First-principles data

Crystal & Space group & Functional & Absorption cross section per unit volume of a small sphere in water from 400 to 700 nm [μm²/μm³] & Absorption cross section per unit volume of a small sphere in water from 700 to 1350 nm [μm²/μm³] \\
\hline
La$_{6}$As$_{3}$Te$_{2}$Se & C2/m & r2SCAN+rVV10 & 8.1 & 19 \\
monoclinic AuBa₃N & P2₁/m & r2SCAN+rVV10 & 29 & 14 \\
NiAu$_{3}$ & P4/mmm & r²SCAN & 20 & 3.3 \\
Mg$_{3}$Ni$_{4}$Sn$_{2}$ & P-3m1 & r²SCAN & 16 & 9.1 \\
Sr$_{2}$Mg$_{3}$Zn$_{4}$Al & P-4m2 & r²SCAN & 22 & 4.3 \\
NbPt4Be3 & P4/mmm & r²SCAN & 14 & 4.6 \\
Y$_{4}$Ir$_{2}$Au & R-3m & r²SCAN & 21 & 7.3 \\
Sc3MgNi8 & R3m & r²SCAN & 18 & 3.8 \\
ZrNi$_{4}$Zn$_{3}$ & Pmma & r²SCAN & 14 & 4.9 \\
CaMg$_{9}$Pd$_{3}$ & C2/m & r²SCAN & 29 & 2.4 \\
ScNi$_{4}$As$_{2}$ & P4$_{2}$/mnm & r²SCAN & 19 & 6.3 \\
tetragonal PdRuSc₂C & P4/mmm & r²SCAN & 21 & 7.7 \\